Task: estimate the r2SCAN ΔSCF result for an In atom (with a share of the trapped electrons; neighbours O at 2.10, 2.24 and 2.30 Å; nearest metal In at 2.99 Å; 3.11 Å from the defect) at interstitial H (charge -1; as a hydroxyl; nearest metals Zn at 2.4 Å, Ga at 2.4 Å, Zn at 2.7 Å, In at 3.1 Å and In at 3.3 Å) in amorphous InGaZnO4 (remark: not checked against measurements; a learned potential made the glass; metals trap two of the electrons, and in HSE06 such forms are almost never as stable as charge +1; includes a lasting rearrangement of the glass; without the cell's charged background, about 0.2 eV higher per unit of positive charge).
Answer: core-level In 3d binding-energy shift (relative to its element's mean in the defect-free film) 0.35 eV

Task: estimate the RPBE//rev-vdW-DF2 result for the surface reaction N(CH3)2_ads → CH3NCH2_ads + H_ads on single-crystal Rh(111) (remark: not checked against measurements).
Answer: reaction energy (each species adsorbed separately) -0.22 eV